Simulation summary

Task: estimate the r2SCAN+rVV10 result for the (10-11) surface of YI3 in R-3 (ending in I over I and Y, from the bulk band edges).
Answer: ionisation energy 7.1 eV

Q: What does r2SCAN meta-GGA give for the (110) surface of Ga2GeO5 in Pnnm (ending in 2 O over half a plane of Ga2Ge2O2 and O, from the bulk band edges)?
A: The ionisation energy is 9.3 eV.

Task: estimate the r2SCAN meta-GGA result for the (10-10) surface of Hf2(CN2)N2 in P-3m1 (ending in half a plane of CN2 over HfN, from the bulk band edges).
Answer: ionisation energy 5.3 eV

Task: estimate the r2SCAN meta-GGA result for a (100) slab of orthorhombic BaAl4S7 in Pmn2_1 (outermost layer BaS, subsurface AlS2, from the bulk band edges).
Answer: ionisation energy 5.6 eV